At the PW6B95-D3(BJ)//ωB97X-D3(BJ) level, the gas-phase ligand exchange MoCp2Cl2 + SiH3N(CH3)2 → Mo(N(CH3)2)Cp2Cl + SiH3Cl (remark: not checked against measurements; part of the path wasn't followed, so the barrier may be higher) shows a transition-state enthalpy at 298 K (relative to the separated reactants, singlet path, step 2 of 2) of 89.9 kJ/mol.

According to ωB97M-V//ωB97X-D3(BJ), the gas-phase conversion of RhF6 to Rh(CH3CH2O)F5 via protonolysis by CH3CH2OH with release of HF (remark: this method missed its lab check on activation energies; spin-contaminated) has a transition-state enthalpy at 298 K (relative to the separated reactants, doublet path, step 1 of 2) of -105.6 kJ/mol.

At the PBE0-D3(BJ)//ωB97X-D3(BJ) level, the gas-phase oxidative addition MoI4 + N2H4 → Mo(NH2)2I4 (remark: the same calculation in ωB97M-V missed its lab check on activation energies; a lower saddle may exist) shows a transition-state enthalpy at 298 K (relative to the separated reactants, triplet path, step 1 of 2) of -61.6 kJ/mol.

According to r2SCAN-D4//ωB97X-D3(BJ), the vapour-phase ligand metathesis Ru(CH2CHCH2)2(1,5-C8H12) + BH3 → RuH(CH2CHCH2)(1,5-C8H12) + BH2CH2CHCH2 (cod: 1,5-cyclooctadiene) (remark: not checked against measurements; one step's saddle wasn't found in DFT) has a transition-state enthalpy at 298 K (relative to the separated reactants, singlet path, step 1 of 2) of 33.9 kJ/mol.

According to ωB97M-V//ωB97X-D3(BJ), the gas-phase ligand exchange Ni(CH2CHCH2)Cp + SiH2I2 → NiCpI + SiH2ICH2CHCH2 (remark: not checked against measurements; part of the path wasn't followed, so the barrier may be higher) has a transition-state enthalpy at 298 K (relative to the separated reactants, singlet path, step 2 of 2) of 63.9 kJ/mol.

At the ωB97M-V//ωB97X-D3(BJ) level, the gas-phase oxidative addition TaHCp2 + N2H4 → TaH(NH2)2Cp2 (remark: this method missed its lab check on activation energies; strong spin-orbit coupling is left out) shows a transition-state enthalpy at 298 K (relative to the separated reactants, triplet path, step 1 of 2) of 91.6 kJ/mol.

According to PBE0-D3(BJ)//ωB97X-D3(BJ), the gas-phase ligand exchange RhF6 + SiH2I2 → RhF5I + SiH2FI (remark: not checked against measurements; DFT didn't confirm the whole path) has a transition-state enthalpy at 298 K (relative to the separated reactants, quartet path, step 2 of 2) of -158.5 kJ/mol.

According to r2SCAN-D4//ωB97X-D3(BJ), the homogeneous gas-phase silylation step IrCl(CO)3 + SiHCl3 → Ir(SiCl3)(CO)3 + HCl (remark: not checked against measurements) has a transition-state enthalpy at 298 K (relative to the separated reactants, singlet path, step 1 of 2) of 37.8 kJ/mol.

According to PBE0-D3(BJ)//ωB97X-D3(BJ), the gas-phase reaction Pt(CH2CHCH2)2 + SiH3N(CH3)2 → Pt(CH2CHCH2)(N(CH3)2) + SiH3CH2CHCH2 (remark: not checked against measurements) has a transition-state enthalpy at 298 K (relative to the separated reactants, singlet path, step 2 of 2) of 87.9 kJ/mol.

At the PW6B95-D3(BJ)//ωB97X-D3(BJ) level, the gas-phase reaction Hf(CH3)2Cp2 + HOSiH2OSiH2OH → Hf(OSiH2OSiH2OH)(CH3)2Cp + CpH (path: direct proton transfer from the second OH; second reactant: a molecular model of a pair of neighbouring silanols; surface modeled: silica) (remark: not checked against measurements; part of the path wasn't followed, so the barrier may be higher) shows a transition-state enthalpy at 298 K (relative to the separated reactants, singlet path, step 2 of 2) of 30.8 kJ/mol.

At the PBE0-D3(BJ)//ωB97X-D3(BJ) level, the homogeneous gas reaction in which Ta(CH3O)5 and AlCl3 swap ligands to yield Ta(CH3O)4Cl and Al(CH3O)Cl2 (remark: not checked against measurements) shows a transition-state enthalpy at 298 K (relative to the separated reactants, singlet path, step 1 of 2) of -161.4 kJ/mol.

At the ωB97M-V//ωB97X-D3(BJ) level, the gas-phase protolysis Sc(acac)3 + HI → Sc(acac)2I + Hacac (Hacac: acetylacetone (enol), acac: acetylacetonate) (remark: this method missed its lab check on activation energies) shows a transition-state enthalpy at 298 K (relative to the separated reactants, singlet path, step 2 of 2) of -2.7 kJ/mol.